LDA gives Cl (Cmce) (remark: doubtful: it includes the strain energy of another functional's geometry) a relative energy E_rel (reference: I4̄3m structure) of -123.1 meV atom⁻¹.